We ran HSE06 hybrid DFT on a complex of a magnesium atom occupying a hafnium lattice site and the hydrogen interstitial in hafnium dioxide in Pca2₁ (ground-state structure at each charge state q) (remark: the pair may not be bound; not checked against measurements) and found that its CTL (-1/-3) referenced to the valence band edge, cell volume changed hydrostatically by -1.5% is 4.566 eV, its CTL (-1/-3) referenced to the valence band edge, cell volume changed hydrostatically by +1.5% is 4.471 eV, its thermodynamic transition level ε(-1/-3) relative to the valence band maximum under -2% biaxial strain in the (001) plane is 4.531 eV, its thermodynamic transition level ε(-1/-3) relative to the valence band maximum under +2% biaxial strain in the (001) plane is 4.471 eV, its defect level E(-1/-3) − E_v, uniaxially stressed along [100] to -1% strain is 4.495 eV and its defect level E(-1/-3) − E_v, uniaxially stressed along [100] to +1% strain is 4.532 eV. When the reaction [C2H3O2]* + HfCpCl3 → Cl* + [C2H3O2]Hf(C5H5)Cl2 (HfCpCl3 = trichloro(cyclopentadienyl)hafnium) at a full inhibitor layer of acetic acid (bound by AcOH + OH* → C2H3O2* + H2O; 3.4 per nm²) on a-SiO₂ slab with 4.1 surface OH per nm² (supercell area of 1.45 nm²) is calculated with HSE06-D3(BJ)//r²SCAN+rVV10 (remark: not checked against measurements; an unconfirmed saddle; one patch of a glass that a learned potential made; the slab has a lower form), the E_TS relative to the separated reactants is 0.21 eV and the energy barrier with respect to the adsorbed state is 1.20 eV. When the gas-phase abstraction Zn(CH3)2 + CH3 → Zn(CH2)(CH3) + CH4 is calculated with ωB97M-V//ωB97X-D3(BJ) (remark: this method missed its lab check on activation energies), the enthalpy of activation at 298 K (doublet pathway, from separated reactants) is 52.2 kJ mol⁻¹. We ran r²SCAN on HSE06 geometries on a complex of a boron atom occupying a carbon lattice site and a nitrogen atom occupying a carbon lattice site in 4H-carborundum (4H polytype, charge +1, spin 1/2, on the hexagonal site of C and the quasi-cubic site of C, about C1 symmetry, nucleus: Si with 3 C at 1.87 to 1.90 Å and 1 B at 2.00 Å, 2.0 Å from the atom with the most spin) (remark: the isotropic part lacks core polarization) and found that its A_iso(²⁹Si) is -24.9 MHz and its silicon-29 dipolar hyperfine coupling constant (A∥ − A_iso)/2 is -18.0 MHz. When free-standing α-Ga₂O₃ in the corundum structure (R3̄c, (0001) slab, thickness = 10 cation layers) (Miller indices referred to a 5.0 × 5.0 × 13.4 Å cell, clean surface) is calculated with r²SCAN+rVV10 (remark: not checked against measurements; the k-mesh can miss a band edge), the E_ea relative to the bulk conduction-band edge (mean of both sides) is 3.69 eV. When gaseous As(OH) (name: hydroxoarsenic) is calculated with ωB97X-D3(BJ), the net Hirshfeld charge on the As atom is 0.12 e, the Hirshfeld charge on the OH ligand is -0.12 e, the Hirshfeld ρ_s(As) is 1.80 and the Hirshfeld spin population on the hydroxo ligand is 0.20. When gaseous SnBrI (name: bromoiodotin) is calculated with ωB97M-V//ωB97X-D3(BJ), the Sn(5p) character of the attached electron's orbital at the anion's equilibrium geometry is 85 %, the I(5p) character of the attached electron's orbital at the anion's equilibrium geometry is 6 %, the Br(4p) character of the attached electron's orbital at the anion's equilibrium geometry is 6 % and the excess-electron orbital RMS radius (optimised anion) is 2.1 Å. When the reaction SnH4(g) → SnH3* + H* (dissociative adsorption) at neighbouring atoms of two dimers in one row (bare Si and bare Si) on 2×1 reconstruction of the clean Si(001) surface (surface supercell of 2.36 nm²) is calculated with r²SCAN+rVV10, the transition-state interatomic distance of the Sn–Si bond made in the reaction is 3.39 Å, the transition-state interatomic distance of the H–Si bond made in the reaction is 1.67 Å, the transition-state interatomic distance of the Sn–H bond broken in the reaction is 1.91 Å and the lower bound on ν_imag at the transition state is 52 cm-1. We ran r2SCAN meta-GGA on a Zn atom (bonded to 3 O; to 5 O without the defect; 2.42 Å from the defect) at interstitial H (charge -1; as H on metal; nearest metals Ga at 1.6 Å, Ga at 2.4 Å, Zn at 2.4 Å, Ga at 2.8 Å and Zn at 2.9 Å) in amorphous In-Ga-Zn-O (In:Ga:Zn = 1:3:2) (remark: not checked against measurements; a learned potential made the glass; usually not the lowest form at this charge; includes a lasting rearrangement of the glass; without the cell's charged background, about 0.2 eV higher per unit of positive charge; with the core hole its sign may differ) and found that its initial-state Zn 1s core-level binding energy shift relative to the Zn average in the defect-free film is 0.75 eV and its initial-state contribution to the Zn 1s binding energy shift, referenced to the same atom with no defect present is 0.91 eV. We ran scalar-relativistic r²SCAN on a free pair of neutral potassium and iodine atoms (different orbitals for different spins, lowest state found) and found that its twice the total spin projection (2S_z) at 0.7 Å is 2, its twice the total spin projection (2S_z) at 0.8 Å is 2, its twice the total spin projection (2S_z) at 0.9 Å is 2, its twice the total spin projection (2S_z) at 1 Å is 2, its twice the total spin projection (2S_z) at 1.1 Å is 2 and its twice the total spin projection (2S_z) at 1.2 Å is 2. We ran r²SCAN on r²SCAN+rVV10 geometries on a free-standing (100) film of 6 cation layers cut from rutile (P42/mnm) TiO2 (2×2 cell, with 2 × (O added as a peroxide) on each face per 54 Å² cell) (remark: not checked against measurements) and found that its surface formation energy (mean of both faces, relative to the crystal and free O2 at 0 K) is 1.18 J/m2, its energy change on O₂ uptake by the bare film to form peroxide, per oxygen atom added (negative if favored) is 0.432 eV and its magnitude of the vacuum-level step across the film is 0.02 eV. We ran scalar-relativistic LDA on a free pair of neutral helium and hafnium atoms (lowest electronic state found, relative to the separated-atom limit) (remark: not checked against measurements) and found that its interatomic potential at 0.1 Å is 8957.9 eV, its interatomic potential at 0.125 Å is 6135.7 eV, its interatomic potential at 0.15 Å is 4400.3 eV, its interatomic potential at 0.2 Å is 2448.2 eV, its interatomic potential at 0.25 Å is 1479.7 eV and its interatomic potential at 0.3 Å is 959.9 eV. When the reaction Mo(PhEt)2 → C16H19Mo* + H* (by C-H scission, on the surface's metal atoms; Mo(PhEt)2 = bis(ethylbenzene)molybdenum) at a full inhibitor layer of butanethiol (bound by BuSH → C4H9S* + ½ H2; 5.6 per nm²) on clean TiN (100) facet (in-plane cell area 1.78 nm², pressure of the gas 10 Pa) is calculated with transition-state theory on optB88-vdW//r²SCAN+rVV10 (remark: not checked against measurements; a structure isn't fully relaxed; from a constrained structure, not a true saddle; the inhibitors move aside, over an unknown barrier; the reference layer relaxed to a lower form; with estimated vibrations), the lg of the reactive collision probability at the surface at 250 °C is -41.5. We ran r²SCAN-D4/SMD//B3LYP-D4 on the aqueous cleavage of the Y-O bond of YCl2(H2O)-OY(OH)2(H2O) (a cluster model of Y2O3) by H2O2 (keeping its O-O bond) (3 further explicit waters, etchant at 1 mol/L, a path on which the metal first binds the new group) (remark: this method missed its lab check; in ωB97M-V/SMD it lies below a neighboring minimum, so is no barrier from that side; includes the metal's uptake of water; the metal may hold too few waters; forms with a further bridge, which can be much lower, were left out) and found that its Gibbs free energy of the second transition state (H transfer) relative to the separated reactants at 25 °C is -93.7 kJ mol⁻¹. We ran ωB97M-V//ωB97X-D3(BJ) on gaseous SnMe2F (name: fluorodimethyltin) (remark: not checked against measurements) and found that its vertical IP is 8.06 eV, its adiabatic ionization energy is 7.07 eV, its EA_v is 1.48 eV, its EA (adiabatic) is 2.12 eV and its E(neutral) − E(anion) at the anion's equilibrium geometry is 2.49 eV. We ran GGA-PBEsol on Ir self-diffusion along the coincidence interface of Ir(111) with Si-terminated 3C-SiC(111) (4:3 heterointerface supercell, azimuthal angle 30°, misfit strain of 1.9% and 1.9% accommodated in SiC) (remark: the same calculation in r2SCAN missed its lab check; an idealized interface) and found that its Ir vacancy migration energy along [1̄01] is 2.45 eV, its Ir vacancy migration energy along [12̄1] is 2.45 eV, its E_m^SIA along [1̄01] for Ir is 1.26 eV and its E_m^SIA along [12̄1] for Ir is 1.26 eV.